Calculated properties

[r²SCAN] non-crystalline In–Ga–Zn oxide with [In]:[Ga]:[Zn] = 2:1:2, Ga atom (bonded to 4 O; 2.31 Å from the defect) at interstitial H (charge -1; as a hydroxyl; nearest metals Ga at 2.3 Å, Zn at 2.4 Å, In at 2.9 Å, Zn at 3.1 Å and In at 3.3 Å) (remark: such values missed their lab check; a learned potential made the glass; the structure isn't a minimum in HSE06; metals trap two of the electrons, and in HSE06 such forms are almost never as stable as charge +1; includes a lasting rearrangement of the glass; the sign means little, as η is near 1): nuclear quadrupole coupling constant C_Q of ⁷¹Ga = 7.1 MHz, quadrupolar asymmetry = 0.90
[r²SCAN] non-crystalline In–Ga–Zn oxide with [In]:[Ga]:[Zn] = 1:4:1, Ga atom (bonded to 5 O at 1.87 to 2.09 Å), quenched, defect-free, sample ID 8 (remark: such values missed their lab check; a learned potential made the glass): nuclear quadrupole coupling constant C_Q of ⁷¹Ga = -11.3 MHz, quadrupolar asymmetry = 0.39
[LAK on r2SCAN geometries] InGaZnO4 in the amorphous state, Ga atom (with a share of the trapped electrons; neighbours O at 1.85, 1.88 and 1.95 Å; nearest metal Zn at 2.50 Å; 1.69 Å from the defect) at an O vacancy with one H 2.2 Å away (charge -1; as H on metal; the missing O was bonded to 1 Ga and 2 Zn; the metals nearest to the vacant site are Zn at 1.6 Å, Ga at 1.7 Å, Zn at 1.7 Å, Zn at 2.7 Å and Zn at 3.3 Å) (remark: such values missed their lab check; a learned potential made the glass; it may ionize in a larger cell; metals trap two of the electrons, and in HSE06 such forms are almost never as stable as charge +1): nuclear quadrupole coupling constant C_Q of ⁷¹Ga = -22.1 MHz, quadrupolar asymmetry = 0.58
[r²SCAN] Ga2O3 in the amorphous state, Ga atom (bonded to 5 O; 3.88 Å from the defect) at an O vacancy holding two H (charge +2; as one H on metal and a hydroxyl; the missing O was bonded to 3 Ga; nearest metals Ga at 1.8 Å, Ga at 1.8 Å, Ga at 2.3 Å, Ga at 2.9 Å and Ga at 3.3 Å) (remark: such values missed their lab check; a learned potential made the glass): nuclear quadrupole coupling constant C_Q of ⁷¹Ga = -31.0 MHz, quadrupolar asymmetry = 0.21
[HSE06 on r2SCAN geometries] non-crystalline In–Ga–Zn oxide with [In]:[Ga]:[Zn] = 2:3:1, Ga atom (bonded to 4 O; 3.23 Å from the defect) at an O vacancy (charge +2; the missing O was bonded to 2 Ga and 1 Zn; nearest metals Ga at 2.0 Å, Zn at 2.1 Å, Zn at 2.7 Å, Ga at 3.2 Å and Ga at 3.2 Å) (remark: such values missed their lab check; a learned potential made the glass; includes a lasting rearrangement of the glass): nuclear quadrupole coupling constant C_Q of ⁷¹Ga = 21.4 MHz
[r²SCAN] amorphous In-Ga-O with In:Ga = 1:2, Ga atom (bonded to 4 O at 1.83 to 1.91 Å) (the higher in coupling of 2 such), quenched, defect-free, sample ID 3 (remark: such values missed their lab check; a learned potential made the glass): nuclear quadrupole coupling constant C_Q of ⁷¹Ga = 24.8 MHz, quadrupolar asymmetry = 0.15
[HSE06 on r2SCAN geometries] amorphous In-Ga-Zn oxide (In:Ga:Zn = 3:2:1), Ga atom (bonded to 5 O; to 4 O without the defect; 3.65 Å from the defect) at interstitial H (charge -1; as a hydroxyl; nearest metals Ga at 2.4 Å, Ga at 2.5 Å, In at 2.6 Å, In at 2.9 Å and Ga at 3.3 Å) (remark: such values missed their lab check; a learned potential made the glass; metals trap two of the electrons, and in HSE06 such forms are almost never as stable as charge +1): nuclear quadrupole coupling constant C_Q of ⁷¹Ga = -13.6 MHz
[LAK on r2SCAN geometries] amorphous In-Ga-O with In:Ga = 2:1, Ga atom (bonded to 5 O; to 4 O without the defect; 2.42 Å from the defect) at interstitial H (charge -1; as a hydroxyl; nearest metals In at 2.4 Å, Ga at 2.4 Å, In at 2.6 Å, In at 2.6 Å and In at 3.1 Å) (remark: such values missed their lab check; a learned potential made the glass; metals trap two of the electrons, and in HSE06 such forms are almost never as stable as charge +1; includes a lasting rearrangement of the glass): nuclear quadrupole coupling constant C_Q of ⁷¹Ga = 18.5 MHz
[HSE06 on r2SCAN geometries] amorphous Ga-Zn-O with Ga:Zn = 5:1, Ga atom (with a share of the trapped electrons; neighbours O at 1.92, 1.92, 1.93 and 2.33 Å; nearest metal Ga at 2.41 Å; 1.76 Å from the defect) at an O vacancy (charge 0; the missing O was bonded to 3 Ga and 1 Zn; nearest metals Ga at 1.4 Å, Ga at 1.8 Å, Zn at 2.6 Å, Ga at 2.8 Å and Ga at 3.5 Å) (remark: such values missed their lab check; a learned potential made the glass; includes a lasting rearrangement of the glass): nuclear quadrupole coupling constant C_Q of ⁷¹Ga = -20.1 MHz, quadrupolar asymmetry = 0.55
[LAK on r2SCAN geometries] amorphous In-Ga-O with In:Ga = 1:1, Ga atom (bonded to 4 O; 3.63 Å from the defect) at an O vacancy holding one H (charge +1; as H on metal; the missing O was bonded to 3 In and 1 Ga; nearest metals Ga at 1.9 Å, In at 2.3 Å, In at 2.6 Å, In at 2.7 Å and Ga at 3.6 Å) (remark: such values missed their lab check; a learned potential made the glass): nuclear quadrupole coupling constant C_Q of ⁷¹Ga = 12.3 MHz
[HSE06 on r2SCAN geometries] amorphous Ga-Zn-O with Ga:Zn = 2:1, Ga atom (bonded to 4 O; 3.28 Å from the defect) at an O vacancy holding one H (charge +1; as H on metal; the missing O was bonded to 2 Ga and 2 Zn; nearest metals Ga at 1.7 Å, Ga at 2.2 Å, Zn at 2.5 Å, Zn at 2.5 Å and Zn at 2.9 Å) (remark: such values missed their lab check; a learned potential made the glass; the sign means little, as η is near 1): nuclear quadrupole coupling constant C_Q of ⁷¹Ga = -12.3 MHz
[r²SCAN] amorphous In-Ga-Zn oxide (In:Ga:Zn = 10:1:1), Ga atom (bonded to 4 O at 1.85 to 1.91 Å), defect-free, quenched sample 6 (remark: such values missed their lab check; a learned potential made the glass): nuclear quadrupole coupling constant C_Q of ⁷¹Ga = 18.0 MHz, quadrupolar asymmetry = 0.71